First-principles data

Calculations on SiNF (Pca2₁) with optB86b-vdW yield a theoretical band gap of a free layer of 5.61 eV.
Calculations on MgIn₂Te₄ (I4̄2m) with r²SCAN+rVV10 yield a theoretical band gap of a free layer of 1.70 eV.
With r²SCAN+D4, we obtain for BiTeCl (P6₃mc) (orbitals: Bi Cl Te) a theoretical band gap of a free layer of 2.13 eV.
Calculations on 1T-SnSe₂ (P3̄m1) with r²SCAN+rVV10 yield a theoretical band gap of a free layer of 1.09 eV.
Calculations on P₂Te₃ (Cm) with r²SCAN+D4 yield a theoretical band gap of a free layer of 2.09 eV.
Calculations on BeSnF₄ (P2/c) with rev-vdW-DF2 yield a theoretical band gap of a free layer of 4.71 eV.
With r²SCAN+rVV10, we obtain for CuPtTe₂Cl (P3m1) a theoretical band gap of a free layer of 0.53 eV.
Calculations on InOH (Pmn2₁) with rev-vdW-DF2 yield a theoretical band gap of a free layer of 1.91 eV.
Calculations on CsNaO (R3̄m) with vdW-DF3-opt2 yield a theoretical band gap of a free layer of 0.72 eV.
Calculations on alpha-NaOH (Cmcm) with r²SCAN+rVV10 yield a theoretical band gap of a free layer of 3.44 eV.
Calculations on AlAsO3 (R-3) (orbitals: Al As O) with r2SCAN yield a theoretical band gap of a free layer of 5.26 eV.
With r²SCAN+rVV10, we obtain for BeHF (P2₁/c) a theoretical band gap of a free layer of 6.73 eV.
Calculations on InCl (P4/nmm) with r2SCAN yield a theoretical band gap of a free layer of 3.34 eV.
With r²SCAN+rVV10, we obtain for Li(NH₃)Cl (Cmc2₁) a theoretical band gap of a free layer of 5.40 eV.
With r²SCAN+rVV10, we obtain for Hg₂SiTe₄ (I4̄2m) a theoretical band gap of a free layer of 1.09 eV.
Calculations on Rb2O (R-3m) with vdW-DF3-opt2 yield a theoretical band gap of a free layer of 0.17 eV.
With r²SCAN+rVV10, we obtain for LuHBr (R-3m) a theoretical band gap of a free layer of 0.00 eV.